* PdCuGe (C2/m): r²SCAN volume 14.4 Å³/atom